{"compound": "ilmenite-type manganese metagermanate", "method": "optB88-vdW", "net moment [μB per atom]": 0.00}